When NbMo2Al [P42/mmc] is calculated with r2SCAN meta-GGA, the solar absorptivity of a planar surface is 38 %, the plasmonic figure of merit −ε′/ε″ at 633 nm is 0.00, the R(633 nm) is 57 %, the light transmittance τv of a layer of thickness 10 nm under daylight illumination is 16 %, the variation of reflectance R with polarisation at 633 nm is 2 points and the average interband ε2 from 800 to 2500 nm is 59.7.
We ran r2SCAN meta-GGA on Th3CSb [Cmcm] and found that its solar absorptivity of a planar surface is 44 %, its plasmonic figure of merit −ε′/ε″ at 633 nm is 0.07, its R(633 nm) is 55 % and its T_vis (10 nm film) is 30 %.
We ran r2SCAN meta-GGA on YMgAu2 [Fm-3m] and found that its solar absorptivity of a planar surface is 26 %, its plasmonic figure of merit −ε′/ε″ at 633 nm is 1.78, its R(633 nm) is 75 % and its light transmittance τv of a layer of thickness 10 nm under daylight illumination is 53 %.
When Ta1 Te2 W1 [P-6, no. 174] is calculated with r2SCAN meta-GGA, the solar absorptivity of a planar surface is 62 %, the plasmonic figure of merit −ε′/ε″ at 633 nm is 0.00, the R(633 nm) is 33 % and the light transmittance τv of a layer of thickness 10 nm under daylight illumination is 44 %.